rev-vdW-DF2//r2SCAN+rVV10 gives the reaction H* + H* → H2(g) (recombinative desorption) with one atom from each of two neighbouring top atoms that aren't dimerised (SiH-H and SiH-H) on H-covered Ge(001)-2×1, with its top layer of Si (2.56 nm² cell) (remark: r2SCAN+rVV10 missed its lab check on barriers; a lower path may exist) an activation barrier of 2.56 eV and a reverse barrier from the adsorbed products of 2.40 eV. TASK gives a stack of SiO2 on Si(110) (model 2) (interface 1) (remark: one small model of the interface; the same calculation in HSE06 missed its lab check) a VBO (VBM of Si minus VBM of amorphous SiO₂) of 3.43 eV and a CB offset for electrons in silicon at the barrier of amorphous SiO₂, E_C(a-SiO₂) − E_C(Si) of 4.07 eV. LDA gives layered hexagonal phase of GaN containing strontium at 8.33% and titanium at 8.33% of the cation sites, constrained to stay flat (stress-free, one quasi-random Ga40Sr4Ti4N48 cell) (remark: not checked against measurements) a unit-cell parameter a of 3.376 Å and a unit-cell dimension along the c axis of 4.629 Å. scalar-relativistic Hartree-Fock predicts that an isolated pair of neutral Na and Sb atoms (lowest electronic state found, classical scattering by the repulsive part of the potential, by centre-of-mass energy) (remark: not checked against measurements) has a cross section for momentum transfer at an energy of 100 eV of 3.68 Å², a cross section for momentum transfer at an energy of 300 eV of 2.22 Å², a cross section for momentum transfer at an energy of 1000 eV of 1.08 Å² and a cross section for momentum transfer at an energy of 3000 eV of 0.509 Å².